[DFT-r2SCAN] HfZrTi2Si8 (space group Amm2): lattice constant a = 7.217 Å, lattice constant b = 3.599 Å, lattice constant c = 14.17 Å
[DFT-PBE] Ge5Si3C4 (space group Pm, #6), point defect Ga_Ge (site 2 of 5), 20% Ga substitution: lattice constant a = 6.201 Å, lattice constant b = 3.365 Å, lattice constant c = 8.653 Å
[DFT-PBEsol] m-HfO2, point defect La_Hf, sublattice concentration 1/8: lattice constant a = 5.229 Å, lattice constant b = 5.239 Å, lattice constant c = 5.337 Å, mean distance from the doped site to its 7 nearest neighbours = 2.369 Å, change in volume per atom = 4.975 %
[DFT-r2SCAN] δ-TiH2 (space group Fm-3m), O substituting for H, 1 in 16: lattice constant a = 4.458 Å, mean distance from the doped site to its 4 nearest neighbours = 1.946 Å, change in volume per atom = 3.331 %
[DFT-PBE] TaVO5 (space group P21/m): lattice constant a = 3.967 Å, lattice constant b = 3.744 Å, lattice constant c = 12.48 Å, density = 5.586 g/cm³, mean distance to the nearest neighbour = 1.801 Å, β of the conventional cell = 90.11 °
[DFT-PBE] Ni3Pd2Pt3Si4 (space group Pm, #6): lattice constant a = 6.295 Å, lattice constant b = 3.594 Å, lattice constant c = 7.180 Å, density = 11.11 g/cm³, mean distance to the nearest neighbour = 2.345 Å, β of the conventional cell = 90.72 °
[DFT-PBEsol] α-V2Pb3O8 (space group C2, #5), point defect Bi_Pb (8-fold site), sublattice concentration 1/6: lattice constant a = 9.304 Å, lattice constant b = 6.206 Å, lattice constant c = 7.393 Å, mean distance from the doped site to its 8 nearest neighbours = 2.553 Å, change in volume per atom = -1.422 %
[DFT-PBE] InSi2TaO8 (space group I-4m2), Ti substituting for In, 1 in 4: lattice constant a = 6.574 Å, lattice constant c = 5.982 Å, mean distance from the doped site to its 8 nearest neighbours = 2.175 Å, change in volume per atom = -0.972 %